First-principles data

CoPd5 in P-62m, +2.25% biaxial (10-10) strain at constant perpendicular cell length; DFT-PBEsol; mean distance to the nearest neighbour 2.689 Å; shortest distance from Co to its first shell of neighbours 2.701 Å; longest distance from Co to its first shell of neighbours 2.765 Å